Simulation summary

Within r2SCAN with HSE06 band edges, a vanadium substitutional on Sn in Mg$_2$SnGeP$_4$ (I-4) is found to have a (+/0) defect level above the top of the valence band of 0.37 eV, a (+/0) defect level below the bottom of the conduction band of 1.90 eV, a (0/-) defect level above the top of the valence band of 1.14 eV and a (0/-) defect level below the bottom of the conduction band of 1.13 eV. Zn hopping between interstitial positions in boron monoarsenide (F-43m) (zinc-blende, doubly positive) was studied in DFT-HSE06, where its migration barrier for 3D diffusion equals 1.52 eV.